Simulation summary

We ran HSE06 on N vacancy close to the GaN(0001)/Al2SiO5 interface (1.5 Å into the GaN from interface 1, the Ga face, (0001), of GaN against Al2SiO5, at a site bonded to 4 Ga, Fermi level at the VBM of GaN, against N2 molecules) (remark: one site in one model; a charge may be bound only by the small cell; not checked against measurements) and found that its E_f (q = -2) is 11.10 eV. We ran r²SCAN on Mn substituting for Al at the coincidence interface of Al3Sc(111) with Si-terminated 3C-SiC(111) (one solute atom per 1.16 nm², matched at 4:13 surface cells, rotated by 13.9°, SiC strained by 4.1% and 4.1%) (remark: this method missed its lab check; an idealized interface, with no sites tried inside the SiC; the conductor would break within itself first; includes a transfer of charge that parted faces wouldn't have) and found that its Rice-Wang change in work of separation per solute atom, solute on the SiC fracture surface (negative if embrittling) is 1.13 eV and its change in work of separation per unit area, solute on the SiC fracture surface is 0.16 J/m². When an O monovacancy neighboring substitutional Ga on the Hf site in HfZrO4 (hafnium zirconium oxide) [Pc, #7] (on the O sublattice with 2 Hf and 1 Zr neighbours, average bond length 2.11 Å, total magnetization 0 μB for q = +1 and 1 μB for q = 0, in a metastable structure at q = +1) is calculated with DD-r2SCAN (remark: one charge is never the lowest (negative U); the host also self-traps holes; such values missed their lab check), the emission bandwidth at 0 K for hole capture by a center of charge 0 is 0.56 eV. We ran r2SCAN on r2SCAN+rVV10 geometries on a surface Zr atom (bonded to 6 O, and to O of the adsorbate; 0.8 Å below the adsorbate-free surface's top heavy atom) beside adsorbed atomic O on bare monoclinic ZrO2(-111) (coverage 0.75 per nm²) and found that its initial-state Bader charge of Zr (no core hole) is 2.63 e and its Bader charge on core-ionised Zr, counting the hole's positive charge is 2.68 e. When the gas-phase abstraction reaction Ru(C4H6)(PhEt) + NH2 → Ru(cyclo[C(CH2CH2)CHCHCHCHCH])(CH2CHCHCH2) + NH3 (PhEt: ethylbenzene) is calculated with transition-state theory with Eckart tunneling on PW6B95-D3(BJ)//ωB97X-D3(BJ) (remark: not checked against measurements), the log10 k at 100 °C (high-pressure limit, k in cm³ molecule⁻¹ s⁻¹) is -16.5, the log10 k at 200 °C (high-pressure limit, k in cm³ molecule⁻¹ s⁻¹) is -16.1, the log10 k at 300 °C (high-pressure limit, k in cm³ molecule⁻¹ s⁻¹) is -15.7 and the log10 k at 400 °C (high-pressure limit, k in cm³ molecule⁻¹ s⁻¹) is -15.4. When the reaction Co(CH2CHCH2)(CO)3* → Co(CO)3* + CH2CHCH2* on Si-terminated CoSi2(111) precovered with 2.7 N(CH3)2 per nm² (1.49 nm² cell) is calculated with optB88-vdW//rev-vdW-DF2 (remark: the same calculation in rev-vdW-DF2 missed its lab check on clean surfaces' barriers; the path may rise further; a lower path may have been missed; only an estimate, as no saddle converged), the E_TS − E_IS, with the adsorbed reactant as initial state is 0.96 eV and the transition-state level on the energy profile, with the gas-phase reactant as zero is 0.03 eV. We ran r²SCAN on an O atom (bonded to 2 In and 1 Zn; to 3 In and 1 Zn without the defect; 3.02 Å from the defect) at interstitial H (charge -1; as a hydroxyl; nearest metals In at 2.6 Å, In at 2.6 Å, In at 2.7 Å, In at 2.8 Å and In at 3.1 Å) in amorphous oxide with a metal composition of In:Ga:Zn = 10:1:1 (remark: such values missed their lab check; a learned potential made the glass; it may ionize in a larger cell; metals trap two of the electrons, and in HSE06 such forms are almost never as stable as charge +1) and found that its ¹⁷O quadrupolar coupling constant C_Q is 5.34 MHz and its electric-field-gradient (EFG) asymmetry η is 0.03. We ran HSE06 on r2SCAN geometries on an O atom (bonded to 2 In and 2 Ga at 1.84 to 2.39 Å) in amorphous In-Ga-Zn oxide (In:Ga:Zn = 3:2:1) (defect-free, quenched sample 5) (remark: such values missed their lab check; a learned potential made the glass) and found that its ¹⁷O quadrupolar coupling constant C_Q is 3.71 MHz. We ran r²SCAN on I trapped at a vacancy of Al in Ni2Al3 [P-3m1] (the lowest of the inequivalent Al sites, I next to 5 Ni and 6 Al) and found that its Bader charge on I is -0.44 e and its QTAIM atomic basin volume of I is 24.5 Å3. We ran r²SCAN on a Ga atom (neighbours O at 1.85, 1.85, 1.86 and 1.92 Å; nearest metal Ga at 3.00 Å; 2.15 Å from the defect) at an O vacancy with one H 2.3 Å away (charge 0; as H on metal; the missing O was bonded to 3 Ga; the metals nearest to the vacant site are Ga at 1.8 Å, Ga at 2.0 Å, Ga at 2.2 Å, Ga at 3.1 Å and Zn at 3.4 Å) in a-GaZnO (Ga:Zn = 5:1) (remark: not checked against measurements; a learned potential made the glass; this method's Ga and In couplings were 30 to 70% too small in two measured radicals; the isotropic part lacks core polarization; this form is never the stable one in HSE06) and found that its isotropic hyperfine parameter for ⁶⁹Ga is 44.8 MHz, its gallium-69 principal hyperfine value of least magnitude is 33.3 MHz, its ⁶⁹Ga hyperfine tensor eigenvalue of second-largest magnitude is 37.2 MHz and its principal value of A(⁶⁹Ga) with the largest magnitude is 63.9 MHz. We ran PBEsol + non-self-consistent spin-orbit coupling on rescaled r2SCAN geometries on an unsupported (112) film with a thickness of 1.13 nm, made of NbAs (niobium arsenide) [I41md, #109] (asymmetric slab of 10 atomic layers, ordered N adlayer of 3.2 atoms/nm² on the Nb-terminated top surface, T = 300 K, transport along [1-10]) (remark: not checked against measurements; functionals differ widely on its moments) and found that its G_ball/W is 1.81 G₀/nm, its ballistic conductance per unit cross-sectional area is 0.125 ×10¹⁵ S/m², its ballistic conductance per unit area relative to bulk is 2.39 and its (σ/τ)/(σ/τ)_bulk at equal constant τ is 0.691. When amorphous Ta2N with one added Sn atom (atom relaxed after insertion at the largest voids, unweighted mean over sites) is calculated with PBEsol on r2SCAN geometries (remark: not checked against measurements; a learned potential made the glass; an estimate, as the glass settled further at some sites), the incorporation energy with respect to bulk Sn is 0.96 eV.